{"compound": "Sn-substituted R3m InGaZnO4 (Ga-site fraction 4%, dopant density 4.9×10²⁰ cm⁻³)", "system": "Ga and Zn on separate crystal planes, periodically arranged neutral dopants, cell fixed to the undoped r2SCAN one, spin-orbit interaction omitted", "method": "TASK on r2SCAN geometries", "remark": "the same calculation in HSE06 missed its lab check", "optical effective mass along the c axis (undoped host, rigid bands, same electron concentration) [m_e]": 0.376, "optical effective mass perpendicular to the c axis (undoped host, rigid bands, same electron concentration) [m_e]": 0.366}
{"compound": "β1-NiZn", "space_group": "P4/mmm, #123", "method": "r2SCAN + Boltzmann transport", "remark": "this method missed its lab check", "phonon-limited electrical resistivity along a at 673 K [μΩ-cm]": 11.6, "ρph along the c axis at 673 K [μΩ-cm]": 5.90, "directionally averaged electron-phonon resistivity at 673 K [μΩ-cm]": 8.79}
{"compound": "amorphous SiO2 with 4.1 OH/nm²", "system": "MoO2Cl2 adsorbed on a full inhibitor layer of butanoic acid (bound by nPrCOOH + OH* → C4H7O2* + H2O; 3.4 per nm²), less one molecule per cell,, at a gas pressure of 10 Pa, in a 1.45 nm² simulation cell", "method": "transition-state theory on HSE06-D3(BJ)//r2SCAN+rVV10", "remark": "not checked against measurements; one patch of a glass that a learned potential made; the slab has a lower form; with estimated vibrations", "log10(equilibrium coverage) of the molecularly adsorbed species at 400 °C, as a fraction of sites and with reactions neglected": -8.0}
{"compound": "amorphous InGaZnO_x (In/Ga/Zn molar ratio 1/1/4)", "system": "O atom (bonded to 2 In and 1 Ga; 3.28 Å from the defect) at an O vacancy (charge +2; the missing O was bonded to 2 In and 2 Zn; nearest metals Zn at 2.4 Å, In at 2.4 Å, In at 2.4 Å, Zn at 2.9 Å and Zn at 3.4 Å)", "method": "LAK on r2SCAN geometries", "remark": "such values missed their lab check; a learned potential made the glass", "C_Q(¹⁷O) [MHz]": 4.29}
{"compound": "amorphous InGaZnO_x (In/Ga/Zn molar ratio 4/2/3)", "system": "Zn atom (bonded to 4 O; to 3 O without the defect; 3.88 Å from the defect) at an O vacancy holding one H (charge -1; as H on metal; the missing O was bonded to 2 In and 2 Zn; nearest metals Zn at 1.8 Å, Zn at 1.9 Å, In at 2.1 Å, In at 2.5 Å and Zn at 3.6 Å)", "method": "DFT-r2SCAN", "remark": "not checked against measurements; a learned potential made the glass; it may ionize in a larger cell; metals trap two of the electrons, and in HSE06 such forms are almost never as stable as charge +1; without the cell's charged background, about 0.2 eV higher per unit of positive charge; with the core hole its sign may differ", "initial-state ΔBE(Zn 1s) vs. the Zn mean in the defect-free film [eV]": 0.02, "Zn 1s binding energy shift without final-state effects, relative to the same atom in the absence of the defect [eV]": -0.51}
{"compound": "He–Xe pair (neutral atoms, isolated)", "system": "lowest state identified, spin-unrestricted SCF", "method": "scalar-relativistic r2SCAN", "⟨S²⟩ at 0.35 Å": 0.05, "⟨S²⟩ at 0.4 Å": 0.60, "⟨S²⟩ at 0.45 Å": 0.83, "⟨S²⟩ at 0.5 Å": 0.32, "⟨S²⟩ at 0.6 Å": 0.00, "⟨S²⟩ at 0.7 Å": 0.00}
{"compound": "amorphous TiO2 with 4.1 OH per nm²", "system": "MoF6 adsorbed, 1.46 nm² cell, gas at 10 Pa", "method": "transition-state theory on HSE06-D3(BJ)//r2SCAN+rVV10", "remark": "not checked against measurements; one patch of a glass that a learned potential made", "log10(equilibrium coverage) of the molecularly adsorbed species at 250 °C, as a fraction of sites and with reactions neglected": -6.9}
{"compound": "alpha-Al2O3", "space_group": "R-3c, #167", "system": "point defect Zn_Al, charge +1, spin 1, about C3 symmetry, nucleus: O with 3 Al at 1.90 to 1.99 Å and 1 Zn at 2.08 Å, with the most spin, mean of 3 alike", "method": "r2SCAN on HSE06 geometries", "¹⁷O NQCC [MHz]": -4.96, "N↑ − N↓ in the atom's Voronoi cell [electrons]": 0.290}